Au3Sn3Bi2Sb in P1, No. 1 was studied in HSE (remark: doubtful: it includes the strain energy of another functional's geometry), where its formation energy referenced to the R3 phases of AuSnSb and AuSnBi equals -1.410 meV per atom.